DFT results

Calculations on Y4CuAg3Te8 in P-4 (at the lattice parameters of Ag3CuIn4Te8) with PBEsol yield an orientationally averaged effective hole mass (harmonic average) of 1.457 m0.

With r²SCAN, we obtain for Ni2Ir2Ru3 in R-3m ((10-10) biaxial strain, ε = -1%) an atomic volume of 12.9 Å^3/atom.